DFT results

We ran PET-MAD-S 1.6 (machine-learned potential) on the neutral Pd vacancy (VPd) (next to 4 Cu and 8 Pd) in Pd<sub>6</sub>CuBi [No. 123] (32-atom supercell, elemental reference states) and found that its formation energy is 1.45 eV. When a neutral interstitial O atom (O<sub>i</sub>) in LiLuS<sub>2</sub> [No. 166] (28-atom supercell, elemental reference states) is calculated with SOGGA11 (remark: doubtful: it includes the strain energy of another functional's geometry), the formation energy is -0.20 eV. We ran BLYP on La<sub>2</sub>Ni(110) surface [No. 12] (10.5 Å thick film) and found that its work function is 1.43 eV. When Ni<sub>7</sub>RuSi<sub>12</sub> [No. 21] is calculated with MACE-MPA-0 (machine-learned potential) (remark: doubtful: the cell and its end members may not have kept one structure), the energy of mixing from Ru2Si3 and Ni2Si3 in the P-4c2 structure is 6.731 meV/atom. We ran HSE06 on a substitutional N impurity at the O site (NO) in Ba<sub>2</sub>IrO<sub>4</sub> [No. 123] (1 in every 16 substituted) (remark: not the ground state) and found that its lattice constant a is 6.085 Å, its lattice constant c is 3.636 Å, its mean distance from the doped site to its nearest neighbour is 1.685 Å and its change in volume per atom is 0.269 %. We ran PBEsol on a substitutional Cu impurity at the Zn site (CuZn) in MgCdZn<sub>2</sub>S<sub>4</sub> [No. 121] (1 in every 8 substituted) (remark: doubtful) and found that its net spin moment of the cell is 0.407 μB and its largest spin moment on one atom is 0.148 μB. We ran r2SCAN on a neutral Ga-on-Al antisite (GaAl) (site 2 of 2) in ordered Ga<sub>0.75</sub>Al<sub>0.25</sub>As [No. 160] (48-site supercell) and found that its mean outward shift of the defect site's first shell of neighbours is 0.001 Å and its largest shift of a host atom is 0.002 Å. When Nb<sub>3</sub>VMo<sub>2</sub>Si<sub>4</sub> [No. 38] is calculated with PET-MAD-S 1.6 (machine-learned potential), the bulk modulus is 179 GPa. When a neutral Cu interstitial in Cu6BiO8 [Fm-3m] (30-atom cell) is calculated with r2SCAN, the density of states within about 0.4 eV of the Fermi level is 0.571 states/eV per atom. When Sc4SnGeS2 [P2/m] is calculated with HSE06, the calculated band gap is 0.00 eV. We ran OFR2 on a substitutional In impurity at the Pd site (InPd) in LaPd<sub>2</sub>Al<sub>3</sub> [No. 191] (1 in every 12 substituted) (remark: doubtful: it includes the strain energy of another functional's geometry) and found that its substitution energy is 1.56 eV. We ran HSE06 on WAl [No. 129] and found that its calculated band gap is 0.00 eV.